First-principles data

rhombohedral Ti$_{2}$Hf$_{5}$C$_{7}$ (space group R3m, #160) was studied in r2SCAN+SOC (remark: doubtful: it includes the strain energy of another functional's geometry), where its formation enthalpy equals -0.51 eV atom⁻¹.
tetragonal SrZn$_{2}$Al$_{2}$ (space group I4/mmm, #139) was studied in WC, where its V/N equals 20.1 Å^3/atom.
Within DFT-r2SCAN, NbW2Mo3 (space group Amm2) is found to have a near-Fermi-level density of states (DOS, window half-width ≈ 0.2 eV) of 0.448 states/eV per atom, a ħω_p (directional average) of 7.375 eV and a direction-averaged resistivity scaling figure of merit (ρ$_{0λ}$) of 8.266 10⁻¹⁶ Ω m².
HfZrIn (space group I4mm) was studied in DFT-r2SCAN, where its ρλ figure of merit for basal-plane transport equals 8.779 10⁻¹⁶ Ω m² and its ρ$_{0λ}$ along c equals 18.38 10⁻¹⁶ Ω m².
hexagonal BaMgPH (space group P6$_{3}$mc, #186) (-1% biaxial strain parallel to (0001)) was studied in DFT-HSE06, where its computed band gap E$_{g}$ equals 1.84 eV.
Within DFT-r2SCAN, hexagonal RbICl$_{2}$ (space group P6$_{3}$/mmc, #194) is found to have an effective mass of electrons of 1.07 m_e.
Within SOGGA11-X, anatase-type ZrO$_{2}$ is found to have a computed band gap E$_{g}$ of 7.80 eV. Measurements on ZrO2 (phase not stated) find a band gap of 5.8 eV (gate oxide).
monoclinic VMoSi$_{3}$Ge (space group Cm, #8) (+3% biaxial strain parallel to (100)) was studied in vdW-DF2, where its near-Fermi-level density of states (DOS, window half-width ≈ 0.2 eV) equals 0.429 states/eV per atom, its strain energy per atom equals 22.58 meV per atom and its average in-plane stress (tensile positive) equals 7.851 GPa.
beta-KrF$_{2}$ (space group P4$_{2}$/mnm, #136) was studied in BEEF-vdW, where its computed band gap E$_{g}$ equals 2.68 eV.
Within DFT-r2SCAN, tetragonal YRhSi (space group P4/nmm, #129) is found to have a near-Fermi-level density of states (DOS, window half-width ≈ 0.4 eV) of 0.617 states/eV per atom.
Within DFT-PBEsol, tetragonal Ta$_{2}$Ag (space group P4/nmm, #129) (same cell size and shape as Ta$_{2}$Pd) is found to have a near-Fermi-level density of states (DOS, window half-width ≈ 0.2 eV) of 0.620 states/eV per atom.
Within DFT-r2SCAN, MgCd3F8 (space group Immm) is found to have a lattice parameter a of 6.790 Å, a cell length b of 7.044 Å, a cell length c of 7.071 Å, a volumetric mass density of 5.042 g/cm^3 and an avg. NN distance r$_{NN}$ of 2.085 Å.
ScZr2Al (space group P4/mmm) was studied in rVV10, where its V/N equals 21.1 Å^3/atom.
Within vdW-DF3-opt2, Ca4AuCu (space group I422) is found to have a near-Fermi-level density of states (DOS, window half-width ≈ 0.2 eV) of 0.737 states/eV per atom.
tetragonal SrAg$_{2}$S$_{2}$ (space group I4/mmm, #139) was studied in DFT-PBEsol, where its B$_{0}$ equals 69 GPa.
tetragonal Ag$_{2}$AuTlTiS$_{4}$ (space group P$\bar{4}$2m, #111) was studied in HSE12 (remark: without LO-TO splitting), where its maximum zone-center phonon frequency (no LO-TO splitting) equals 400 1/cm.
cubic Pt$_{7}$Ni (space group Fm$\bar{3}$m, #225) (-1% biaxial strain parallel to (001)) was studied in r2SCAN+rVV10, where its near-Fermi-level density of states (DOS, window half-width ≈ 0.2 eV) equals 1.390 states/eV per atom, its spin polarisation in the vicinity of the Fermi level equals -30.19 %, its highest spin moment of any atom equals 1.120 μ_B, its strain energy per atom equals 2.886 meV per atom and its average in-plane stress (tensile positive) equals -3.194 GPa.
Within DFT-PBEsol, rhombohedral WRu$_{3}$Si$_{4}$ (space group R3, #146) (same cell size and shape as WRu$_{3}$Ge$_{4}$) is found to have a lowest q = 0 optical phonon frequency ν$_{opt}$ (minus sign if imaginary) of 122.6 1/cm.
tetragonal Rb$_{2}$ZrCl$_{4}$Br$_{2}$ (space group I4/m, #87) was studied in DFT-HSE06, where its lattice parameter a equals 7.447 Å, its cell length c equals 10.87 Å, its volumetric mass density equals 3.106 g/cm^3 and its avg. NN distance r$_{NN}$ equals 2.726 Å.
Within DFT-PBEsol, monoclinic La$_{2}$Ga$_{2}$TeSe$_{3}$ (space group Pm, #6) is found to have a V/N of 24.9 Å^3/atom.
Within PET-OMat-S+D3(BJ) (machine-learned potential), rhombohedral In$_{3}$Al$_{2}$As$_{3}$P$_{2}$ (space group R3m, #160) (remark: without LO-TO splitting) is found to have a maximum zone-center phonon frequency (no LO-TO splitting) of 424 1/cm.
Nb3CuAu2Zn6 (space group Cmmm) (-3.6% uniaxial strain along [010]) was studied in DFT-HSE06 (remark: doubtful), where its strain energy per atom equals 4.689 meV per atom.
Within HSE12s, trigonal GeSiC (space group P3m1, #156) (P = 9 GPa) is found to have a near-Fermi-level density of states (DOS, window half-width ≈ 0.2 eV) of 0.164 states/eV per atom.
Within DFT-HSE06, trigonal MgCdHg$_{2}$Se$_{4}$ (space group P3m1, #156) is found to have a computed minimum direct band gap of 0.751 eV.
WC-type NbN (space group P-6m2) was studied in PET-OMat-S (machine-learned potential) (remark: without LO-TO splitting), where its maximum zone-center phonon frequency (no LO-TO splitting) equals 531 1/cm.
BaPdSi3 (space group Fmm2) was studied in DFT-PBEsol, where its lattice parameter a equals 6.182 Å, its cell length b equals 6.192 Å, its cell length c equals 10.07 Å, its volumetric mass density equals 5.652 g/cm^3, its avg. NN distance r$_{NN}$ equals 2.639 Å and its mean Si–neighbor distance (4 nearest neighbors) equals 2.535 Å.
monoclinic In$_{4}$AsP$_{3}$ (space group Cm, #8) was studied in TASK, where its computed minimum direct band gap equals 1.466 eV.
Within DFT-r2SCAN, trigonal RuMoSi$_{4}$C$_{6}$ (space group P3m1, #156) is found to have a V/N of 11.0 Å^3/atom.
cubic TiNbVW (space group F$\bar{4}$3m, #216) (+0.75% biaxial strain parallel to (001)) was studied in WC, where its near-Fermi-level density of states (DOS, window half-width ≈ 0.2 eV) equals 1.699 states/eV per atom and its mean carrier speed at the Fermi energy equals 3.762 10⁵ m/s.
Within DFT-HSE06, tetragonal CaPdSi (space group P4/nmm, #129) is found to have a V/N of 20.6 Å^3/atom.
SnMo4S3Se7 (space group P3m1) was studied in rVV10, where its stiffness matrix element C33 equals 50.01 GPa, its stiffness matrix element C44 equals 14.10 GPa and its Poisson's ratio (Voigt–Reuss–Hill average) equals 0.257.
hexagonal Cr$_{3}$N (space group P6$_{3}$22, #182) (-3% biaxial strain parallel to (0001)) was studied in HSE12s, where its computed band gap E$_{g}$ equals 0.00 eV.